Within r2SCAN, a Ga atom (bonded to 4 O at 1.83 to 1.89 Å) (the higher in coupling of 2 such) in amorphous InGaZnO4 (cooled at 270 K/ps) (defect-free, quenched sample 4) (remark: such values missed their lab check; a learned potential made the glass) is found to have a gallium-71 quadrupolar coupling C_Q of 13.8 MHz and a quadrupolar asymmetry parameter η_Q of 0.26.
A Ga atom (bonded to 4 O; 2.31 Å from the defect) at an O vacancy (charge +2; the missing O was bonded to 3 Ga; nearest metals Ga at 2.3 Å, Ga at 2.3 Å, Ga at 2.6 Å, Ga at 2.8 Å and Ga at 3.5 Å) in amorphous gallium zinc oxide with an atomic Ga:Zn ratio of 5:1 was studied in LAK on r2SCAN geometries (remark: such values missed their lab check; a learned potential made the glass), where its gallium-71 quadrupolar coupling C_Q equals -30.6 MHz.